formula, system, functional, remark, interstitial segregation energy with respect to bulk NiSi (negative if segregation is exothermic) [eV]
interstitial F at the (111) twin boundary in MnP-type NiSi, "most stable interstitial site that displaces no host atom, one solute atom per 1.14 nm²", DFT-r2SCAN, not checked against measurements, -1.56